PBEsol+SOC run on tetragonal Ag₃Sn in I4/mmm finished: Tc (μ* = 0.10) = 0.24 K, Tc (μ* = 0.16) = 0.00 K